Simulation summary

| formula | symmetry | case | theory | result |
|---|---|---|---|---|
| lead metastannate | R-3 | (0001)-oriented surface | r2SCAN | ionization energy 5.35 eV |
| FeAlCr2O6 | R3 | - | HSE06 | volume 9.4 Å³/atom |
| In2CuTlS4 | I-42m | - | PBEsol | formation energy -0.38 eV/atom |
| Sn2Na3GeP3 | P31m | - | r2SCAN+rVV10 | net magnetic moment 0.00 μB/atom |